{"formula": "Ba₃P₃O₁₀Cl", "sg": "Pca2₁, No. 29", "xc": "r2SCAN shifted to the HSE06 gap", "onset of direct absorption at 1 per μm [eV]": 7.68, "calculated onset above band gap [eV]": 0.64, "onset of direct absorption at 10 per μm [eV]": 8.23, "direct absorption at 589 nm [per μm]": 0.00, "efficiency of an ideal solar cell 0.5 μm thick by direct absorption [%]": 0.0}
{"formula": "C13H16S5", "sg": "P21", "xc": "r2SCAN+rVV10 shifted to the HSE06 gap", "onset of direct absorption at 1 per μm [eV]": 2.85, "calculated onset above band gap [eV]": 0.02, "onset of direct absorption at 10 per μm [eV]": 2.85, "direct absorption at 589 nm [per μm]": 0.00, "efficiency of an ideal solar cell 0.5 μm thick by direct absorption [%]": 5.9}
{"formula": "Cs₂Rb₃KF₆ (cesium rubidium potassium fluoride)", "sg": "C2/m, No. 12", "xc": "r2SCAN shifted to the HSE06 gap", "onset of direct absorption at 1 per μm [eV]": 7.71, "calculated onset above band gap [eV]": 0.27, "onset of direct absorption at 10 per μm [eV]": 8.57, "direct absorption at 589 nm [per μm]": 0.00, "efficiency of an ideal solar cell 0.5 μm thick by direct absorption [%]": 0.0}
{"formula": "DyHIBr", "sg": "R3m, No. 160", "xc": "r2SCAN+rVV10 shifted to the HSE06 gap", "remark": "4f levels left out", "onset of direct absorption at 1 per μm [eV]": 4.33, "calculated onset above band gap [eV]": 0.26, "onset of direct absorption at 10 per μm [eV]": 4.39, "direct absorption at 589 nm [per μm]": 0.00, "efficiency of an ideal solar cell 0.5 μm thick by direct absorption [%]": 0.0}